compound, symmetry, system, lab value, functional, remark, result
MnPtCoAl, F-43m, -, -, SevenNet-0 (machine-learned potential), -, E_f -0.55 eV per atom
Hg4Cu3, "I4/mmm, tetragonal", -, -, optB88-vdW, doubtful: it relaxed to a cell whose proportions differ from the given one's by over 8%, density of states within about 0.2 eV of the Fermi energy 0.244 states/eV per atom
Al3B3N3SbP2, "P31m, trigonal", -, -, r2SCAN, -, onset of the high-absorption region (α ≥ 10/μm) 2.842 eV; spectral reflectance at 589 nm 25.98 %; refractive index at a wavelength of 589 nm 3.077; imaginary part of the refractive index at 589 nm 0.078; refractive index at a wavelength of 193 nm 2.539; imaginary part of the refractive index at 193 nm 1.457
Cs2Li4Ac2BiSb3, "Cm, monoclinic", -, -, r2SCAN, doubtful, electron band mass 0.46 m0
CuAlSnSe4, "I-4, tetragonal", -, CuAlSnSe4 (tetragonal): band gap 1.9 eV, EV93, -, theoretical bandgap energy 1.11 eV
Cd7STe6, "R3m, rhombohedral", "biaxially strained by +1% in the (0001) plane, cell otherwise fixed", -, HSE06, -, average nearest-neighbor distance ⟨dNN⟩ 2.794 angstrom; d_min(S–first shell) 2.561 angstrom; longest S bond length in the first coordination shell 2.738 angstrom
Nb2MnPd9, "P4/mmm, tetragonal", -, -, PBEsol, -, polycrystalline transverse sound velocity 2.904 km s⁻¹; ΘD (elastic) 393.3 K
Nb2MoSe4Te2, P-6m2, -, -, vdW-DF-cx, -, density of states within about 0.2 eV of the Fermi energy 0.826 states/eV per atom